Computed values

DFT-HSE06 predicts that the (11-20) surface of CdHg3Se2Te2 (R3m) (6.7 Å film) has an electron affinity χ of 4.04 eV. HISS gives a two-dimensional (2D) nanosheet of WSTe (Imm2) (1L) an electron affinity χ of 3.67 eV. HSE12s gives a zinc monoselenide(010) slab (Pmmn) (12.3 Å slab) an electron affinity χ of 3.49 eV. Experimentally, ZnSe (F-43m) has an electron affinity of 4.09 eV (300 K). DFT-HSE06 gives the (110) surface of FrInO2 (I-42d) (15.7 Å film) an electron affinity χ of 2.47 eV. TASK predicts that a BiAgSr(010) slab (Pnma) (9.9 Å slab) has an electron affinity χ of 2.53 eV. DFT-r2SCAN gives a two-dimensional (2D) nanosheet of ordered GaTe0.5S0.5 an electron affinity χ of 4.07 eV. DFT-r2SCAN gives an α-digallium tetrabromide(001) slab (5.0 Å slab) an electron affinity χ of 3.08 eV. DFT-HSE06 gives a GaIn2As3(110) slab (C222_1) (5.7 Å slab) an electron affinity χ of 3.85 eV. HISS gives the (100) surface of MgTiO3 (P-1) (5.0 Å film) an electron affinity χ of 1.45 eV. r2SCAN+SOC predicts that a tysonite-type bismuth(III) fluoride(0001) slab (7.2 Å slab) has an electron affinity χ of 4.09 eV. HSEsol predicts that a (11-20)-oriented film of CoCuS2 (roughly 12 angstroms thick, using the ordered phase's crystallographic axes) has an electron affinity χ of 4.95 eV. PBEsol+D3 predicts that a Zn2BeTe3(100) slab (Imm2) (8.4 Å slab) has an electron affinity χ of 3.06 eV. DFT-HSE06 predicts that a neutral Sr vacancy (V_Sr) in a sheet of SrO4Cl2 (28-site supercell) (remark: doubtful: the run may have ended in a false, metastable or unconverged electronic or spin state) has an electron affinity χ of 3.85 eV. DFT-r2SCAN gives an ordered AlAs0.4Sb0.6(010) slab (Cm) (6.3 Å slab) an electron affinity χ of 4.92 eV. mTASK predicts that a two-dimensional (2D) nanosheet of ScTeI (Pmmn) (3 layers thick) has an electron affinity χ of 3.75 eV. HISS predicts that the (010) surface of FrLi2As (Pmmn) (14.1 Å film) has an electron affinity χ of 1.77 eV.